the gas-phase reaction Mo(CO)5 + C6H5OH → MoH(OC6H5)(CO)5, second reactant: a molecular model of a phenolic hydroxyl; surface modeled: an oxidised carbon mask, or a resist by transition-state theory with Eckart tunneling on PW6B95-D3(BJ)//ωB97X-D3(BJ) (remark: not checked against measurements) → log₁₀ of the rate coefficient in cm³ molecule⁻¹ s⁻¹ at 100 °C in the high-pressure limit -27.9, log₁₀ of the rate coefficient in cm³ molecule⁻¹ s⁻¹ at 200 °C in the high-pressure limit -25.2, log₁₀ of the rate coefficient in cm³ molecule⁻¹ s⁻¹ at 300 °C in the high-pressure limit -23.5, log₁₀ of the rate coefficient in cm³ molecule⁻¹ s⁻¹ at 400 °C in the high-pressure limit -22.2
rhombohedral lithium niobate in R3c, La at the Li position (La(Li)) by DFT-r2SCAN → d_min(La–O), q = +3 2.26 Å, displacement of La from the lattice site in charge state +3 0.57 Å, d_min(La–O), q = +2 2.26 Å, displacement of La from the lattice site in charge state +2 0.56 Å